the aqueous conversion of [Ni(OH)3(H2O)3] (octahedral, doublet) to [Ni(OH)3(H2O)2] (square pyramidal, doublet) (balanced with H2O(l)) was studied in r2SCAN-D4/SMD//B3LYP-D4 with no outer waters (remark: not checked against measurements), where its change in standard Gibbs free energy at 25 °C equals 5.3 kJ/mol.

Within r2SCAN-D4/SMD//B3LYP-D4 with no outer waters, the aqueous conversion of [Ca(HPO4)(H2O)7] (dodecahedral, singlet, ligand bound by 1 phosphoryl O, protonated at phosphoryl O) to [Ca(HPO4)(H2O)5] (octahedral, singlet, ligand bound by 1 phosphoryl O, protonated at phosphoryl O) (balanced by liquid water; ligand, in any protonation state: phosphate) (remark: not checked against measurements) is found to have a change in standard Gibbs free energy at 25 °C of 1.4 kJ/mol.

the aqueous conversion of [Pb(H2O)6]²⁺ (distorted pentagonal pyramidal, singlet) to [Pb(H2O)4]²⁺ (seesaw, singlet) (balanced with H2O(l)) was studied in ωB97M-V/SMD//B3LYP-D4 with no outer waters (remark: not checked against measurements), where its change in standard Gibbs free energy at 25 °C equals -4.3 kJ/mol.

Within PBE0-D3(BJ)/SMD//B3LYP-D4 with no outer waters, the aqueous conversion of [Pb(SO4)(H2O)3] (distorted seesaw, singlet, ligand bound by 1 sulfuryl O) to [Pb(SO4)(H2O)4] (square pyramidal, singlet, ligand bound by 1 sulfuryl O) (balanced by liquid water; ligand, in any protonation state: sulfate) (remark: not checked against measurements) is found to have a change in standard Gibbs free energy at 25 °C of 9.9 kJ/mol.

the aqueous conversion of [Sn(NH3)(H2O)5]²⁺ (distorted pentagonal pyramidal, singlet) to [Sn(NH3)(H2O)3]²⁺ (seesaw, singlet) (balanced with H2O(l)) was studied in PBE0-D3(BJ)/SMD//B3LYP-D4 with no outer waters (remark: not checked against measurements), where its change in standard Gibbs free energy at 25 °C equals -8.5 kJ/mol.

Within PBE0-D3(BJ)/SMD//B3LYP-D4 with no outer waters, the aqueous conversion of [Cu(C2F3O2)(H2O)3] (distorted tetrahedral, singlet, ligand bound by 1 carboxyl O) to [Cu(C2F3O2)(H2O)2] (T-shaped, singlet, ligand bound by 1 carboxyl O) (balanced by liquid water; ligand, in any protonation state: trifluoroacetate) (remark: not checked against measurements) is found to have a change in standard Gibbs free energy at 25 °C of -9.1 kJ/mol.

the aqueous conversion of [MoO2(C2O4)(OH)(H2O)]⁻ (distorted octahedral, singlet, ligand bound by 2 carboxyl O) to [MoO2(C2O4)(OH)]⁻ (trigonal bipyramidal, singlet, ligand bound by 2 carboxyl O) (balanced by liquid water; ligand, in any protonation state: oxalate) was studied in LC-ωPBE-D3(BJ)/SMD//B3LYP-D4 with no outer waters (remark: not checked against measurements), where its change in standard Gibbs free energy at 25 °C equals -1.7 kJ/mol.

Within ωB97M-V/SMD//B3LYP-D4 with no outer waters, the aqueous conversion of [Cd(C2H4NO2)(H2O)4]⁺ (octahedral, singlet, ligand bound by 1 amine N and 1 carboxyl O) to [Cd(C2H4NO2)(H2O)5]⁺ (octahedral, singlet, ligand bound by 1 amine N) (balanced by liquid water; ligand, in any protonation state: glycinate) (remark: not checked against measurements) is found to have a change in standard Gibbs free energy at 25 °C of 29.8 kJ/mol.